DFT results

BeCd$_3$Se$_4$ (#215) / DFT-LDA / formation energy: -0.6 eV per atom
ZnO2 (Pa-3), (110) surface, 5.2 Å film / mTASK / electron affinity χ: 2.3 eV
AlNi$_2$Pt$_3$(0 1 0) surface (#65), 17.4 Å film / HSE06 hybrid DFT (remark: doubtful: the cells may be in different spin or electronic states, so their differences needn't come from the stated change) / magnetic moment per atom: 0.4 μB/atom
scheelite CaO$_4$W(1 0 1) surface, 9.5 Å film / HISS / ionization potential (IP): 7.9 eV
Cl$_6$CsI(11$\bar{2}$0) surface (#166), 5.0 Å film / HSE06 hybrid DFT / mean nearest-neighbour distance: 2.627 Å / vertical distance between the film's topmost and bottommost nuclei: 3.478 Å / shortest interatomic contact: 2.470 Å
Ge$_2$NbTi$_2$ (#127) / HSE06 hybrid DFT / calculated E$_{gap}$: 0.0 eV
AsIn$_4$P$_3$, thin film exposing the (11$\bar{2}$0) face, about 10 Å thick ({110} on the underlying cubic axes), with N for the outermost As / PBEsol+D3(BJ) / ionization potential (IP): 5.1 eV
AgCaSr (#107) / r2SCAN meta-GGA / a: 3.845 Å / c: 13.83 Å